Compound  Space group  Theory  me* [m_e]
PbHgF4  I4/mcm  DFT (r2SCAN)  0.60